Computed values

[PBE] rock-salt KCl, neutral missing Cl atom (V_Cl), 32 atoms per supercell: mean radial shift ⟨Δr⟩ of the defect's first neighbours (negative if inward) = 0.029 Å, maximum host-atom displacement = 0.029 Å
[PBEsol] A15 Zr3Sn in No. 223, neutral Zr antisite on the Sn site (Zr_Sn), 32 atoms per supercell: mean radial shift ⟨Δr⟩ of the defect's first neighbours (negative if inward) = -0.029 Å, maximum host-atom displacement = 0.050 Å
[r2SCAN] InGa2P3 in P63mc, neutral In-on-Ga antisite (site 2 of 2), 36-atom cell: mean radial shift ⟨Δr⟩ of the defect's first neighbours (negative if inward) = 0.141 Å, maximum host-atom displacement = 0.146 Å
[r2SCAN] orthorhombic Ru2Pt in No. 71, neutral Pt antisite on the Ru site (Pt_Ru), 27 atoms per supercell: mean radial shift ⟨Δr⟩ of the defect's first neighbours (negative if inward) = 0.034 Å, maximum host-atom displacement = 0.048 Å
[r2SCAN] C15 Laves phase BaPd2, neutral missing Pd atom (V_Pd), 24 atoms per supercell: mean radial shift ⟨Δr⟩ of the defect's first neighbours (negative if inward) = 0.033 Å, maximum host-atom displacement = 0.053 Å
[PBE] Cu2O in Pn-3m, neutral O vacancy, 24-atom cell: mean radial shift ⟨Δr⟩ of the defect's first neighbours (negative if inward) = -0.325 Å, maximum host-atom displacement = 0.325 Å
[r2SCAN] monoclinic ordered NaMgSb0.75P0.25 in No. 8, neutral Sb antisite on the P site (Sb_P), 48 atoms per supercell: mean radial shift ⟨Δr⟩ of the defect's first neighbours (negative if inward) = 0.150 Å, maximum host-atom displacement = 0.216 Å
[PBEsol] hexagonal ordered Ge1.5Si1.5N4 in No. 174, neutral Si antisite on the Ge site (Si_Ge), 42 atoms per supercell: mean radial shift ⟨Δr⟩ of the defect's first neighbours (negative if inward) = -0.083 Å, maximum host-atom displacement = 0.095 Å
[PBE] tetragonal Mg6HgSn in No. 123, neutral missing Sn atom (V_Sn), 32 atoms per supercell: mean radial shift ⟨Δr⟩ of the defect's first neighbours (negative if inward) = -0.022 Å, maximum host-atom displacement = 0.043 Å
[PBE+D3(BJ)] GaAl2B3N6 in Cm, neutral B vacancy (site 2 of 3), 36-atom cell: mean radial shift ⟨Δr⟩ of the defect's first neighbours (negative if inward) = 0.290 Å, maximum host-atom displacement = 0.409 Å
[r2SCAN] orthorhombic Sr2SnS4 in No. 40, neutral missing Sn atom (V_Sn), 28 atoms per supercell: mean radial shift ⟨Δr⟩ of the defect's first neighbours (negative if inward) = -0.611 Å, maximum host-atom displacement = 2.684 Å
[PBEsol] orthorhombic TiWTa4Al18 in No. 65, neutral missing Al atom (V_Al) (next to 8 Al and 4 Ta), 48 atoms per supercell: mean radial shift ⟨Δr⟩ of the defect's first neighbours (negative if inward) = -0.059 Å, maximum host-atom displacement = 0.143 Å
[PBE] Mg2SnSiN4 in I-4, neutral Si-on-Sn antisite, 32-atom cell: mean radial shift ⟨Δr⟩ of the defect's first neighbours (negative if inward) = -0.278 Å, maximum host-atom displacement = 0.283 Å
[PBE] WMoRu6 in Amm2, neutral Ru-on-W antisite, under -4.5% of biaxial strain in the (11-20) plane, 32-atom cell: mean radial shift ⟨Δr⟩ of the defect's first neighbours (negative if inward) = -0.016 Å, maximum host-atom displacement = 0.030 Å
[PBEsol] orthorhombic MgGaAlO4 in No. 74, neutral missing Mg atom (V_Mg), 28 atoms per supercell: mean radial shift ⟨Δr⟩ of the defect's first neighbours (negative if inward) = 0.114 Å, maximum host-atom displacement = 0.146 Å
[PBE] hexagonal NaCuAs in No. 194, neutral Cu antisite on the As site (Cu_As), 24 atoms per supercell: mean radial shift ⟨Δr⟩ of the defect's first neighbours (negative if inward) = 0.075 Å, maximum host-atom displacement = 0.075 Å
[PBE] In2PAs in R3m, neutral As-on-In antisite (next to 1 As and 3 P), 28-atom cell: mean radial shift ⟨Δr⟩ of the defect's first neighbours (negative if inward) = -0.027 Å, maximum host-atom displacement = 0.065 Å
[PBEsol] tetragonal ordered AlSb0.5As0.5 in No. 115, neutral missing Sb atom (V_Sb), 32 atoms per supercell: mean radial shift ⟨Δr⟩ of the defect's first neighbours (negative if inward) = -0.471 Å, maximum host-atom displacement = 0.660 Å
[PBEsol] orthorhombic ordered Si0.5Ge0.5 in No. 44, neutral missing Si atom (V_Si), biaxial ε_∥ = -1% on (001) ≡ {100}_tet, 32 atoms/cell: mean radial shift ⟨Δr⟩ of the defect's first neighbours (negative if inward) = -0.261 Å, maximum host-atom displacement = 0.388 Å
[PBEsol] trigonal SnSi5 in No. 156, neutral missing Si atom (V_Si) (site 4 of 5), 24 atoms per supercell: mean radial shift ⟨Δr⟩ of the defect's first neighbours (negative if inward) = -0.494 Å, maximum host-atom displacement = 1.368 Å
[PBE] trigonal Ni2Cu in No. 164, neutral missing Cu atom (V_Cu), 27 atoms per supercell: mean radial shift ⟨Δr⟩ of the defect's first neighbours (negative if inward) = -0.025 Å, maximum host-atom displacement = 0.042 Å
[r2SCAN] cubic Ru3RhAl4 in No. 229, neutral missing Al atom (V_Al), 32 atoms per supercell: mean radial shift ⟨Δr⟩ of the defect's first neighbours (negative if inward) = -0.051 Å, maximum host-atom displacement = 0.076 Å
[r2SCAN] orthorhombic NbMoN2 in No. 25, neutral missing N atom (V_N) (next to 2 Mo and 4 Nb), 32 atoms per supercell: mean radial shift ⟨Δr⟩ of the defect's first neighbours (negative if inward) = 0.002 Å, maximum host-atom displacement = 0.029 Å
[PBE] tetragonal B2NAs in No. 115, neutral As antisite on the N site (As_N), 32 atoms per supercell: mean radial shift ⟨Δr⟩ of the defect's first neighbours (negative if inward) = 0.357 Å, maximum host-atom displacement = 0.364 Å
[PBEsol] In2Al5P6As in Cm, neutral Al vacancy (site 5 of 5), 42-atom cell: mean radial shift ⟨Δr⟩ of the defect's first neighbours (negative if inward) = -0.634 Å, maximum host-atom displacement = 2.192 Å
[PBE] B-Nb2O5, neutral missing Nb atom (V_Nb), 28 atoms per supercell: mean radial shift ⟨Δr⟩ of the defect's first neighbours (negative if inward) = 0.178 Å, maximum host-atom displacement = 0.457 Å
[rVV10] GeBi2Sb2Te7 in P3m1, neutral Bi vacancy (site 1 of 2), 48-atom cell: mean radial shift ⟨Δr⟩ of the defect's first neighbours (negative if inward) = -0.109 Å, maximum host-atom displacement = 0.378 Å
[PBEsol] trigonal ordered ZnS0.75Se0.25 in No. 156, neutral missing S atom (V_S) (site 2 of 3), 32 atoms per supercell: mean radial shift ⟨Δr⟩ of the defect's first neighbours (negative if inward) = -0.201 Å, maximum host-atom displacement = 0.676 Å
[PBEsol] beta-Si3N4, neutral missing N atom (V_N) (site 2 of 2), 28 atoms per supercell: mean radial shift ⟨Δr⟩ of the defect's first neighbours (negative if inward) = -0.102 Å, maximum host-atom displacement = 0.201 Å
[LDA] Mg2GeSiN4 in Pc, neutral N vacancy (site 4 of 4), 32-atom cell: mean radial shift ⟨Δr⟩ of the defect's first neighbours (negative if inward) = -0.045 Å, maximum host-atom displacement = 0.126 Å
[PBE] GaAl3PAs3 in R3m, neutral Al-on-As antisite (next to 3 Al and 1 Ga), 32-atom cell: mean radial shift ⟨Δr⟩ of the defect's first neighbours (negative if inward) = 0.072 Å, maximum host-atom displacement = 0.098 Å
[PBEsol] rhombohedral ordered Ga0.75Al0.25As0.25Sb0.75 in No. 160, neutral missing Sb atom (V_Sb) (site 3 of 3), biaxially strained by -1.5% in the (0001) plane (ordered-cell indices), supercell of 32 atoms: mean radial shift ⟨Δr⟩ of the defect's first neighbours (negative if inward) = -0.425 Å, maximum host-atom displacement = 0.610 Å